Computed values

According to HSE06-D3(BJ)//r2SCAN+rVV10, the reaction [C2F3O2]* + Hf(NMe2)4 → NMe2* + [C2F3O2]Hf(NMe2)3 (Hf(NMe2)4 = tetrakis(dimethylamido)hafnium) at a full inhibitor layer of CF3COOH (bound by CF3COOH + OH* → C2O2F3* + H2O; 3.4 per nm²) on a-SiO₂ with a surface OH coverage of 4.1 per nm² (1.45 nm² supercell) (remark: not checked against measurements; one patch of a glass that a learned potential made; the by-product is still bonded; the slab has a lower form) has a ΔE_rxn from separated reactants to the byproduct-bound intermediate of -0.74 eV.